At the hybrid DFT (HSE06) level, the (11-20) surface of ScTlGeCl6 (P312) (13.4 Å film) shows a mean distance to the nearest neighbour of 2.493 Å, a distance between the film's outermost nuclei of 12.83 Å and a shortest distance between two atoms of 2.299 Å.